Computed values

crystal & system & theory & remark & (+2/+1) charge transition level above the Si VBM [eV] & (+2/+1) charge transition level below the CBM of Si [eV] & defect level (+2/+1) above EV of a-Si4O5N2 [eV] & energy from the +2/+1 transition level up to the amorphous Si4O5N2 CBM [eV] & (-1/-2) charge transition level above the Si VBM [eV] & (-1/-2) charge transition level below the CBM of Si [eV] \\
\hline
vacant Si site near the boundary between Si4O5N2 and a Si(001) substrate & 2.1 Å into the Si from interface 1, Si coordination 4 & HSE06 & one site in one model; one charge is only metastable; this method missed its lab check & -0.15 & 1.27 & 2.35 & 3.65 & 1.45 & -0.32 \\